Computed values

Crystal  Symmetry  Case  Method  Remark  Result
CoNiSi4  C2/m  (100)-oriented surface, t_film = 18.6 Å  optB88-vdW  -  DOS within ~0.2 eV of EF 0.209 states/eV per atom
CuSnAs2  I-42d  (110) surface, 6.2 Å film  PBE  -  DOS within ~0.2 eV of EF 0.329 states/eV per atom
Fe3Si  Fm-3m  (110) surface, 7.8 Å film  PBE  -  DOS within ~0.2 eV of EF 0.887 states/eV per atom; DOS spin polarization near EF -29.34 %; maximum local spin moment 2.599 μB
Pt2GeSi  -  (100) film, about 7 Å thick (on the ordered crystal's own axes), with Sn for the outermost Ge  PBEsol  -  DOS within ~0.2 eV of EF 0.366 states/eV per atom
AgLi2Pd  Fm-3m  (110)-oriented surface, t_film = 4.2 Å  PBE  doubtful  DOS within ~0.2 eV of EF 0.250 states/eV per atom
ordered W0.8Mo0.2  C2/m  (110)-oriented surface, t_film = 8.5 Å  optB88-vdW  -  DOS within ~0.2 eV of EF 0.780 states/eV per atom
Cu  Fm-3m  (001) surface, 10.7 Å film  r2SCAN  doubtful  DOS within ~0.2 eV of EF 0.318 states/eV per atom
NiSi  -  (001) film, about 11 Å thick, with Pd for the outermost Ni  LDA  -  DOS within ~0.2 eV of EF 0.322 states/eV per atom
CoFeSi4  R-3m  (11-20)-oriented surface, t_film = 3.8 Å  PBE  doubtful  DOS within ~0.2 eV of EF 0.798 states/eV per atom
COTi2  R-3m  -  LDA  -  DOS within ~0.2 eV of EF 0.397 states/eV per atom; polycrystalline shear modulus in the Voigt-Reuss-Hill approximation 161.8 GPa; polycrystalline Young's modulus (Hill) 403.5 GPa; single-crystal elastic constant C11 485.5 GPa; single-crystal elastic constant C12 159.5 GPa; single-crystal elastic constant C13 164.4 GPa
α′-Ag3In  -  -  PBE  -  DOS within ~0.2 eV of EF 0.289 states/eV per atom; avg. Fermi velocity vF 12.67 10⁵ m/s
NiCu2  Immm  (100) surface, 6.2 Å film  PBEsol  doubtful  DOS within ~0.2 eV of EF 0.692 states/eV per atom
Fe2CoNi  Cm  (010) surface, 5.0 Å film  PBE  -  DOS within ~0.2 eV of EF 1.101 states/eV per atom; DOS spin polarization near EF -70.09 %; maximum local spin moment 2.914 μB
marcasite iron ditelluride  Pnnm  (010)-oriented surface, t_film = 6.1 Å  LDA  doubtful  DOS within ~0.2 eV of EF 0.934 states/eV per atom
LuNi4P2  P42/mnm  (001)-oriented surface, t_film = 5.3 Å  PBE  -  DOS within ~0.2 eV of EF 0.955 states/eV per atom
Ag2CdLi  Fm-3m  -  PBE+D3(BJ)  -  DOS within ~0.2 eV of EF 0.294 states/eV per atom; avg. Fermi velocity vF 12.11 10⁵ m/s
Al3CoIrPt  P4mm  (110)-oriented surface, t_film = 8.1 Å  PBE  -  DOS within ~0.2 eV of EF 0.618 states/eV per atom
tetragonal FeZr2  -  (101)-oriented surface, t_film = 10.4 Å  r2SCAN  -  DOS within ~0.2 eV of EF 1.065 states/eV per atom
rock-salt ZrN  Fm-3m  (001) surface, 4.6 Å film  optB88-vdW  -  DOS within ~0.2 eV of EF 0.482 states/eV per atom
Pd (palladium)  Fm-3m  (111)-oriented surface, t_film = 11.2 Å  PBE  -  DOS within ~0.2 eV of EF 2.214 states/eV per atom
Ge2IrPd  Pmc21  -  r2SCAN  -  DOS within ~0.2 eV of EF 0.168 states/eV per atom
PtSeTe  P3m1  -  PBEsol  -  DOS within ~0.2 eV of EF 0.334 states/eV per atom; avg. Fermi velocity vF 5.462 10⁵ m/s
GeMnPd  P-62m  -  PBEsol  -  DOS within ~0.2 eV of EF 0.359 states/eV per atom; DOS spin polarization near EF -29.08 %; maximum local spin moment 3.325 μB
FeB-type titanium monosilicide  -  (001)-oriented surface, t_film = 7.4 Å  LDA  -  DOS within ~0.2 eV of EF 1.104 states/eV per atom
MoSi6W2  Fmmm  (001)-oriented surface, t_film = 20.4 Å  PBE  -  DOS within ~0.2 eV of EF 0.304 states/eV per atom
TiRuGe  -  (001) film, about 12 Å thick (on the ordered crystal's own axes), with Ta for the outermost Ti  PBE  -  DOS within ~0.2 eV of EF 0.601 states/eV per atom
NiAl  -  (110) film, about 12 Å thick, with Cu for the outermost Al  PBE  -  DOS within ~0.2 eV of EF 0.546 states/eV per atom
C2GeSi2Sn  Cm  (010)-oriented surface, t_film = 5.1 Å  r2SCAN  -  DOS within ~0.2 eV of EF 0.341 states/eV per atom
GeScSbSe4  R3m  sheet, 1 layer  vdW-DF-cx  -  DOS within ~0.2 eV of EF 0.365 states/eV per atom
AgCo  R-3m  (10-10)-oriented surface, t_film = 5.5 Å  PBE  -  DOS within ~0.2 eV of EF 1.243 states/eV per atom; DOS spin polarization near EF -73.28 %; maximum local spin moment 1.834 μB
CN2Zr3  P-3m1  (10-10)-oriented surface, t_film = 11.3 Å  LDA  -  DOS within ~0.2 eV of EF 0.336 states/eV per atom
TaN (tantalum(III) nitride)  P-62m  -  PBE  doubtful  DOS within ~0.2 eV of EF 0.095 states/eV per atom